Within r2SCAN, P substituting for Si in atomic plane 2 of the interface between amorphous Ti$_{0.50}$(Si,Ge)0.50 and Si$_{0.5}$Ge$_{0.5}$ (site 1, 4 Si nearest neighbours, sample 3) is found to have a dopant-induced volume change of 6.30 Å³, a residual energy (dopant removed) of -0.00084 eV and a magnitude of the volume change remaining once the dopant is removed of 1.5 Å³. the B-on-Si defect in atomic layer 4 (site 2, next to 4 Si atoms) of the Si/amorphous Ti$_{0.50}$Si$_{0.50}$ junction, sample 10 was studied in r2SCAN, where its dopant-induced volume change equals -11.4 Å³, its residual energy (dopant removed) equals 0.0015 eV and its magnitude of the volume change remaining once the dopant is removed equals 0.23 Å³. the a-Ti$_{0.50}$(Si,Ge)0.50/Si$_{0.5}$Ge$_{0.5}$ interface (wide sample 8) with B in a cavity of the amorphous film (site 1, no adjacent atoms) was studied in r2SCAN, where its dopant-induced volume change equals 6.76 Å³, its residual energy (dopant removed) equals 0.00098 eV and its magnitude of the volume change remaining once the dopant is removed equals 0.090 Å³.